Ir(111), with a quarter layer of O in fcc hollows (2×2), recoil ejection of IrO from the surface, kick along the outward normal to the group IrO as a whole with ligands that it shared with its neighbours, which has 9 Ir-Ir and 2 O-Ir bonds to the surface and whose Ir lies 1.22 Å below the highest atom, 1.02 nm² cell at 0 K, one trajectory after a recoil of 9.908 eV; r2SCAN molecular dynamics; peak restoring force on the IrO group: 4.27 eV/Å; outward z-displacement of IrO at the point of maximum force: 1.48 Å; polar ejection angle θ of IrO at the moment of escape: 5 °; translational kinetic energy of IrO parallel to the surface at the moment of escape: 0.01 eV; E$_{kin}$ (rot. + vib.) of the outgoing IrO as it escapes the surface: 0.36 eV; instantaneous kinetic energy of the substrate atoms as the IrO breaks clear: 0.35 eV